Simulation summary

Q: What does r2SCAN meta-GGA give for a Zn atom (bonded to 4 O; 3.32 Å from the defect) at an O vacancy (charge +2; the missing O was bonded to 1 In and 3 Zn; nearest metals Zn at 2.0 Å, In at 2.2 Å, Zn at 2.4 Å, Zn at 2.7 Å and Zn at 3.3 Å) in amorphous InGaZnO4 (remark: such values missed their lab check; a learned potential made the glass; includes a lasting rearrangement of the glass; the sign means little, as η is near 1)?
A: The C_Q(⁶⁷Zn) is 29.0 MHz and the electric-field-gradient (EFG) asymmetry η is 0.93.